Computed values

r²SCAN+D3(BJ) gives a neutral Ta-on-Nb antisite (TaNb) (site 3 of 3) in triclinic Nb5Ta8 (space group P-1) (26-atom cell) a density of states within about 0.4 eV of the Fermi energy of 1.258 states/eV per atom.
HSE gives Lu substituting for Y in YPt2Cu (space group I4/mmm) (1 in 8) a density of states within about 0.4 eV of the Fermi energy of 0.267 states/eV per atom.
BEEF-vdW gives In replacing Cu (InCu) (site 3 of 3) in eta2-CuAl (space group C2/m) (1 in 15) a density of states within about 0.4 eV of the Fermi energy of 0.239 states/eV per atom.
SCAN+rVV10 gives a neutral C vacancy defect (VC) (site 2 of 3) in tetragonal NbSi4C5 (space group I-4m2) (50-atom cell) (remark: doubtful: the cells may differ in a second way, such as a distortion that only some of them made, so their differences needn't come from the stated change) a density of states within about 0.4 eV of the Fermi energy of 0.272 states/eV per atom.
mTASK gives Sn substituting for Se (site 4 of 4) in 6R-TaSe2 (space group R3m) (25% Sn) a density of states within about 0.4 eV of the Fermi energy of 0.428 states/eV per atom.
HSE gives tetragonal GaPd2LaMg (space group I-4m2) a density of states within about 0.4 eV of the Fermi energy of 0.474 states/eV per atom.
GGA-PBEsol gives a neutral Mo-on-Al antisite (MoAl) (next to 3 Al, 12 Co and 1 Mo) in trigonal Al2Co8MoNb (space group P3m1) (36-atom cell) a density of states within about 0.4 eV of the Fermi energy of 1.346 states/eV per atom, a spin polarization P close to the Fermi level of -5.71 % and a maximum spin magnetic moment on a single atom of 0.774 Bohr magnetons.
r²SCAN+rVV10 gives Ag replacing Cu (AgCu) (site 2 of 4) in trigonal ordered Sr0.25Ca0.75Cu (space group P3m1) (1 in 16) a density of states within about 0.4 eV of the Fermi energy of 0.583 states/eV per atom.
r²SCAN+SOC predicts that rhombohedral Hf2S3 (space group R-3) has a density of states within about 0.4 eV of the Fermi energy of 0.367 states/eV per atom.
HSE gives a neutral Ga vacancy (4-fold site) in Sr2Zn4Ga3Ge (space group C222) (30-atom cell) a density of states within about 0.4 eV of the Fermi energy of 0.295 states/eV per atom.
LAK gives a neutral Ge vacancy defect (VGe) in hexagonal Mo5Ge3C (space group P63/mcm) (36-atom cell) a density of states within about 0.4 eV of the Fermi energy of 0.722 states/eV per atom.
GGA-PBEsol predicts that Al replacing Pt (AlPt) in tetragonal Ni2PtCo (space group P4mm) (1 in 8) has a density of states within about 0.4 eV of the Fermi energy of 1.283 states/eV per atom, a spin polarization P close to the Fermi level of -54.58 %, a total spin magnetic moment of the cell of 25.19 Bohr magnetons and a maximum spin magnetic moment on a single atom of 1.774 Bohr magnetons.